First-principles data

Task: estimate the crystal optics for second-harmonic generation (r2SCAN+rVV10's bands, shifted to HSE06's gap) result for BeHgS₂ (I4̄2d) (wavelength: 2090).
Answer: walk-off angle along the optimal phase-matching direction at 2090 nm 3.3 degrees, birefringence at a wavelength of 2090 nm 0.137 and shortest wavelength generated by phase-matched frequency doubling 564 nm